First-principles data

zinc blende InP, pair made of nitrogen replacing phosphorus and oxygen replacing phosphorus (NP–OP), in the q = +1 charge state by DFT-r2SCAN (remark: such values missed their lab check, which had only other elements; one k-point can split like atoms by about 0.3 eV) → initial-state In 3d core-level binding energy shift relative to the pristine crystal for an atom 4.3 Å from the defect center 0.48 eV, phosphorus 2p initial-state chemical shift in binding energy, referenced to the perfect lattice and averaged over the 2 atoms in the lower-valued of 2 distinct sets lying 5.4 Å from the centre of the defect 0.18 eV, initial-state chemical shift of the phosphorus 2p binding energy, referenced to the perfect lattice, for the atom with the higher value of 2 distinct kinds lying 5.4 Å from the centre of the defect 0.24 eV, initial-state P 2p core-level binding energy shift relative to the pristine crystal for an atom 5.5 Å from the defect center 0.17 eV, initial-state P 2p core-level binding energy shift relative to the pristine crystal for an atom 6.1 Å from the defect center 0.17 eV
bixbyite In2O3 (Ia-3), Zn on In's site next to Zn on In's site, charge 0, on the In site with 6 O at 2.13 to 2.23 Å by DFT-r2SCAN (remark: such values missed their lab check, which had only other elements) → initial-state In 3d core-level binding energy shift relative to the pristine crystal for an atom 2.7 Å from the defect center -0.23 eV, initial-state In 3d core-level binding energy shift relative to the pristine crystal for an atom 3.0 Å from the defect center -0.14 eV, initial-state In 3d core-level binding energy shift relative to the pristine crystal for an atom 4.4 Å from the defect center -0.07 eV, initial-state In 3d core-level binding energy shift relative to the pristine crystal for an atom 4.6 Å from the defect center -0.04 eV, initial-state In 3d core-level binding energy shift relative to the pristine crystal for an atom 5.2 Å from the defect center 0.30 eV